Calculated properties

- Fe2MoSi5 [P-4n2]: r2SCAN total magnetic moment per atom 0.0 μ_B/atom
- HgCdAs4 [F222]: r²SCANh total magnetic moment per atom 0.0 μ_B/atom
- VSi2 [Fddd]: r2SCAN total magnetic moment per atom 0.0 μ_B/atom
- Al3Sb4 [R3m]: r²SCAN+rVV10 total magnetic moment per atom 0.0 μ_B/atom
- PbPtHf6 [Pm-3]: r2SCAN total magnetic moment per atom 0.0 μ_B/atom
- L10 CdPd: r2SCAN total magnetic moment per atom 0.0 μ_B/atom
- Sr5CaPb2O8 [I-42m]: r2SCAN total magnetic moment per atom 0.0 μ_B/atom
- ordered Ta1.5Nb1.5Ga [R32]: r2SCAN total magnetic moment per atom 0.0 μ_B/atom
- KTO [Fd-3m]: r2SCAN total magnetic moment per atom 0.0 μ_B/atom
- PtWO4 [Pnma]: r²SCAN+U total magnetic moment per atom 0.0 μ_B/atom
- TiBeLa3S7 [P63]: r2SCAN (remark: the magnetic order is undecided) total magnetic moment per atom 0.0 μ_B/atom
- AlPt4Li3 [Im-3m]: r2SCAN total magnetic moment per atom 0.0 μ_B/atom
- Zn4YCa [Immm]: r2SCAN total magnetic moment per atom 0.0 μ_B/atom
- NbTlI3Br3 [R3]: vdW-DF-cx total magnetic moment per atom 0.0 μ_B/atom
- TiMn2O6 [Cm]: r²SCAN+U (remark: the magnetic order is undecided) total magnetic moment per atom 0.4 μ_B/atom
- Ga2SiO5 [P-1]: r2SCAN total magnetic moment per atom 0.0 μ_B/atom
- InBiSe2 [C2]: r2SCAN total magnetic moment per atom 0.0 μ_B/atom
- RuBa4O6 [R-3c]: r2SCAN total magnetic moment per atom 0.0 μ_B/atom
- γ-indium(III) selenide: r²SCAN+rVV10 total magnetic moment per atom 0.0 μ_B/atom
- CoVSb [F-43m]: r2SCAN total magnetic moment per atom 0.3 μ_B/atom [measured: saturation moment per atom 0.06 μB (C1_b half-Heusler)]
- BeSi2B2 [I-42d]: r2SCAN total magnetic moment per atom 0.0 μ_B/atom
- Cs2Sr2SbAsO6 [P3]: r2SCAN total magnetic moment per atom 0.0 μ_B/atom
- Sn6V6Ho [P6/mmm]: r2SCAN (remark: 4f moments left out) total magnetic moment per atom 0.0 μ_B/atom
- BeZr4B7 [P6/mmm]: r2SCAN total magnetic moment per atom 0.0 μ_B/atom